When Y5Ir2In [#140] is calculated with r²SCAN, the modulus of hydrostatic compression is 63.9 GPa.
When Sr3Ge5 [#189] is calculated with r²SCAN, the interband imaginary permittivity ε″ at 0.5 eV is 8.2, the interband imaginary permittivity ε″ at 0.75 eV is 15, the interband imaginary permittivity ε″ at 1 eV is 12, the interband imaginary permittivity ε″ at 1.25 eV is 9.2, the interband imaginary permittivity ε″ at 1.5 eV is 9.2 and the interband imaginary permittivity ε″ at 2 eV is 20.